## clean molybdenum (110) surface, reaction SiMe3(NEt2) → SiMe3* + NEt2* (SiMe3(NEt2) = (diethylamino)trimethylsilane), 1.12 nm² periodic slab model
r2SCAN+rVV10 results
remark: this method missed its lab check on barriers
activation barrier (from the adsorbed state): 0.55 eV
transition-state energy (relative to the separated reactants): -0.63 eV

## HZO in Pc, monoclinic, Co_i center, alloy with ordered site occupancies, in the most stable geometry found along its diffusion pathway
r2SCAN results
remark: a rival form or path lies close; not checked against measurements
relaxation volume (charge +3, Fermi level at the valence band top): 16.0 Å³
relaxation volume (charge +3, Fermi level at the conduction band bottom): 22.2 Å³

## amorphous sp²-bonded BN, one N2 molecule
r2SCAN on r2SCAN+rVV10 geometries results
remark: not checked against measurements; the glass is a bond-switching model; for the intact gas, which may also react with the glass
solution energy at the lowest site (from the free gas, negative if bound, median over 5 cells): 0.00 eV

## gas-phase addition pathway from CrO2Cl2 + HCl to CrO(OH)Cl3
PBE0-D3(BJ) on a saddle from the learned potential OrbMol-v2 results
remark: not checked against measurements; DFT didn't confirm this saddle
transition-state electronic energy relative to the separated reactants (singlet path): 109.0 kJ/mol

## gas-phase dissociation BEtCl⁻ → BEt + Cl⁻
ωB97M-V//ωB97X-D3(BJ) results
remark: not checked against measurements
dissociation energy at 0 K: 1.22 eV

## Zr4Al3 in P6/mmm, hexagonal, 0.2 at% Al above stoichiometry
PBEsol + dilute-defect thermodynamics results
remark: the same calculation in r2SCAN missed its lab check on diffusion in compounds; a lower path may exist
effective activation energy at 300 °C of diffusion by the Al vacancy, formation plus migration (along c): 9.15 eV
effective activation energy at 300 °C of diffusion by the Zr antisite-vacancy pair, formation plus migration (along c): 10.51 eV
effective activation energy at 300 °C of diffusion by the divacancy, formation plus migration (along c): 6.43 eV
effective activation energy at 300 °C of diffusion by the Al interstitial, formation plus migration (along c): 4.26 eV
effective activation energy at 300 °C of diffusion by the Zr interstitial, formation plus migration (along c): 6.05 eV

## gas-phase dissociative ionization e⁻ + AcOnBu → CH3C(O)OCH2⁺ + nPr + 2 e⁻, parent molecule: butyl acetate
ωB97M-V//ωB97X-D3(BJ) results
thermochemical threshold energy at 0 K: 10.89 eV

## gaseous GaF3(NHMe2)
PBE0-D3(BJ) results
dipole moment: 6.76 D
HOMO energy: -9.66 eV
calculated HOMO-LUMO gap: 8.82 eV
zero-point energy: 269.7 kJ/mol
standard entropy at 298 K: 408 J/(mol K)
harmonic wavenumber of the strongest infrared band: 686 cm-1

## a single Co adatom on θ-TaN(0001), with a full layer of NH in the places of the next N, unreacted with the surface
RPBE results
remark: the same calculation in r2SCAN+rVV10 missed its lab check; an idealized termination
binding energy against the free atom (positive if bound): 2.00 eV

## [Ga(CH3S)(H2O)5]2+ (solvent: water), octahedral, singlet, ligand bound by 1 thiol S; ligand, in any protonation state: methanethiolate
ωB97M-V/SMD//B3LYP-D4 with no outer waters results
intrinsic atomic orbital charge on Ga: 1.15 e
intrinsic atomic orbital charge on the methanethiolate ligand: -0.30 e
mean intrinsic atomic orbital charge per water ligand: 0.23 e
intrinsic atomic orbital charge on the most positive H: 0.451 e

## low-cristobalite SiO2(101) (single-silanol coverage: 4.9 nm⁻²), band of the N-C stretch of CH2 bonded to C and N (mixed with the N-C stretch of CH3 bonded to N; skeletal bend at Hf bonded to three N and two O; the higher in wavenumber of 2 such; one mode per cell) at the reacting site after the step O-H* + Hf(NEtMe)4 → O-Hf(NEtMe)3* + HNEtMe, slab model with a cell area of 1.6 nm²
r2SCAN+rVV10 results
remark: the product may have lower forms
mean length of the stretching bonds: 1.459 Å
Cartesian force constant between the bond's two atoms (along the bond): 18.0 eV/Å²
share of the named motion in the band: 25 %

## the gas-phase reaction Rh(acac)(cod) → Rh(CH3)(cod) + CH3C(O)CHCO, acac: acetylacetonate, cod: 1,5-cyclooctadiene
PBE0-D3(BJ) results
remark: a bond opens before this saddle, over an unknown barrier
magnitude of the transition state's imaginary frequency: 392 cm-1
C-C distance in the transition state (breaking bond): 1.942 Å
Rh-O distance in the transition state (breaking bond): 3.055 Å
Rh-C distance in the transition state (forming bond): 2.153 Å